Computed values

V5Fe6Zn intermetallic in Immm
functional: DFT-r2SCAN
remark: metallic, and in good metals electrons carry most of the heat
B/G: 1.57
speed of sound (longitudinal): 5.73 km s⁻¹
speed of sound (transverse waves): 3.36 km s⁻¹
mean sound speed: 3.73 km s⁻¹
θD: 476 K
κL,min: 1.3 W/mK

VRuRhZn intermetallic in F-43m
functional: DFT-r2SCAN
mean Bader basin volume V_Bader of V: 9.2 Å^3
mean Bader basin volume V_Bader of Ru: 16.6 Å^3
mean Bader basin volume V_Bader of Rh: 16.6 Å^3
mean Bader basin volume V_Bader of Zn: 10.5 Å^3

TiTaGeC in P-6m2
functional: DFT-r2SCAN
ħω_p (intraband, unscreened): 5.02 eV
minimum unscreened plasma energy over polarizations: 3.64 eV
lowest plasmon frequency: 21.34 eV
solar absorptance of an opaque sample: 43 %
light transmittance τv of a 10 nm layer: 29 %
spectral width of the hyperbolic regime: 0.00 eV

barium gallium silicide BaGaSi in P-6m2
functional: DFT-r2SCAN
ε2^inter(0.5 eV): 0.07
ε2^inter(0.75 eV): 2.0
ε2^inter(1 eV): 15
ε2^inter(1.25 eV): 10
ε2^inter(1.5 eV): 8.5
ε2^inter(2 eV): 13

Nb4Mo3Mn in P4/mmm
functional: DFT-r2SCAN
remark: metallic, and in good metals electrons carry most of the heat
B/G: 2.70
speed of sound (longitudinal): 5.54 km s⁻¹
speed of sound (transverse waves): 2.76 km s⁻¹
mean sound speed: 3.09 km s⁻¹
θD: 363 K
κL,min: 0.95 W/mK

NbRuRhAu intermetallic in Pmmm
functional: DFT-r2SCAN
reflectivity (450 nm): 65 %
reflectivity (550 nm): 64 %
reflectivity (633 nm): 65 %
reflectivity (650 nm): 65 %

C19H16AuClN2 in Cc
functional: r²SCAN+rVV10
electron effective mass: 6.20 mₑ

hafnium zirconium carbide HfZr2C2 in Immm
functional: DFT-r2SCAN
⟨q_Bader⟩(Hf): 1.32 e
⟨q_Bader⟩(Zr): 1.56 e
⟨q_Bader⟩(C): -2.22 e

La4N2P in Cmcm
functional: DFT-r2SCAN
shortest La–N bond length: 2.39 angstrom
shortest La–P bond length: 2.92 angstrom

Sc3HfIn intermetallic in P21/m
functional: DFT-r2SCAN
⟨q_Bader⟩(Sc): 1.06 e
⟨q_Bader⟩(Hf): -1.06 e
⟨q_Bader⟩(In): -2.13 e

Ga2GeSb in I-42d
functional: r²SCAN+rVV10
ε2^inter(3 eV): 5.9
ε2^inter(5 eV): 10

Ru2TaIn intermetallic in P4/mmm
functional: DFT-r2SCAN
absorption cross section per particle volume (C_abs/V) for a small sphere immersed in water, 400 to 700 nm: 7.3 μm²/μm³
absorption cross section per particle volume (C_abs/V) for a small sphere immersed in water, 700 to 1350 nm: 2.4 μm²/μm³